Calculated properties

Crystal	Case	Theory	Remark	E_removal (easiest site found, any ligands from the surface) [eV]
silicon (100)-(2×1) with a single hydrogen on each dimer atom, after 1.7 H per nm² are replaced by iodine	removal of one surface atom as SiI2(g), periodic surface cell, 1.18 nm² in area	r2SCAN+rVV10	not checked against measurements; an upper bound	6.14